The (110) surface plane of zinc blende magnesium oxide (16.3 Å film) was studied in MS2, where its ionization potential equals 5.59 eV. As measured, MgO (Fm-3m) has an ionisation energy of 6.7 eV (MIES).

Within PBE, neutral v(Co) in inverse Heusler Mn2CoSi (F-43m) (32-atom cell) (remark: doubtful: the average over energy may be far from the value at the Fermi level itself, and can even change the other way) is found to have a spin polarisation near the Fermi level of 69.82 %.

2H-copper indium oxide (P6_3/mmc) was studied in PBE, where its formation energy equals -1.11 eV per atom.

Within PBEsol, a neutral W vacancy in WO3 (Pm-3m) (32-atom cell) is found to have a mean outward shift of the defect site's first shell of neighbours of 0.024 Å and a largest shift of a host atom of 0.024 Å.

Within MACE-MPA-0 (machine-learned potential), the (11-20) surface plane of Al1 Ga2 In2 P5 (R3m) (8.0 Å film) is found to have a surface energy of 0.60 J/m².

Within PBEsol, the (010) surface plane of Cd1 Hg1 S4 Zn2 (Cm) (9.9 Å film) is found to have an electron affinity of 4.27 eV.

Neutral Y(i) in N5 Sc3 Y2 (R-3m) (30-atom cell, from the pure elements) was studied in revPBE (remark: doubtful: it includes the strain energy of another functional's geometry), where its formation energy equals 9.42 eV.

A neutral Al vacancy (site 2 of 3) in GaAlN2 (P3m1) (48-atom cell, from the pure elements) was studied in PBE+D3(BJ) (remark: doubtful: it includes the strain energy of another functional's geometry), where its formation energy equals 9.29 eV.